DFT results

Crystal, Space group, Theory, Volume [Å3/atom]
MoTaGe2Si2, #12, optB88-vdW, 15